Calculated properties

WAl12 (Im-3)
functional: DFT-r2SCAN
bulk modulus B: 96 GPa

Nb2CuSi2 (Immm)
functional: r2SCAN+rVV10
formation energy: -0.6 eV per atom

ScGe3Te6 (P-1), temperature: 300
functional: r2SCAN+rVV10
largest principal value of the r2SCAN BTE lattice thermal conductivity tensor at 300 K: 1.35 W/(m K)
directionally averaged lattice thermal conductivity κl at 300 K for a monoisotopic composition (Peierls–Boltzmann equation, r2SCAN): 1.03 W/(m K)
4ph scattering rate Γ_4ph normalised by the total rate for heat-carrying modes at 300 K (BTE with r2SCAN force constants): 13.0 %
Λ50 at 300 K (phonon BTE, r2SCAN): 37.6 nm
lattice thermal conductivity along the a axis at 300 K from the Boltzmann transport equation with r2SCAN: 1.25 W/(m K)
κL along b at 300 K (r2SCAN, phonon BTE): 1.31 W/(m K)

Cu2VO3(AsO4) (Cc)
functional: r2SCAN+U
computed smallest direct band-gap energy Eg,dir: 2.25 eV
computed energy gap including spin-orbit interaction: 2.23 eV

CuIn2AsTe2 (I-4m2)
functional: r2SCAN+rVV10
lattice thermal conductivity along the a axis at 300 K from the Boltzmann transport equation with r2SCAN: 9.80 W/(m K)
κL along b at 300 K (r2SCAN, phonon BTE): 9.80 W/(m K)
κL,c(300 K) from DFT (r2SCAN) + phonon BTE: 6.61 W/(m K)
Λ50 at 300 K (phonon BTE, r2SCAN): 133.4 nm
directionally averaged lattice thermal conductivity κl at 300 K for a monoisotopic composition (Peierls–Boltzmann equation, r2SCAN): 8.82 W/(m K)
4ph scattering rate Γ_4ph normalised by the total rate for heat-carrying modes at 300 K (BTE with r2SCAN force constants): 17.8 %

Nb3Co (Pm-3n)
functional: r2SCAN, from the Fermi surface
mean intraband plasma frequency: 2.96 eV

hexagonal HfB2(11-22)
functional: DFT-r2SCAN
surface energy per unit area: 3.2 J/m2

Zr10In3Bi3 (P-62m)
functional: Meep, on r2SCAN+rVV10
WGP ER (λ = 193 nm): 22.8 dB
transmission of the wire grid at 193 nm: 31 %

NaGaGe2O6 (C2/c)
functional: DFT-r2SCAN
bulk modulus B: 99 GPa

monoclinic Gd2Mo3O12
functional: r2SCAN+U+rVV10
rigidity modulus: 33 GPa
elastic modulus: 87 GPa

RbYTe2 (P63/mmc)
functional: DFT-r2SCAN
largest principal value of the r2SCAN BTE lattice thermal conductivity tensor at 300 K: 2.80 W/(m K)

Th2IrBr2 (R-3m)
functional: r2SCAN, for the best-conducting or the mean polarisation
remark: above a zero of ε1 at 0.71 eV that is too damped to count
ħω_p of the lowest plasmon (most conductive polarisation or polarisation average): 4.29 eV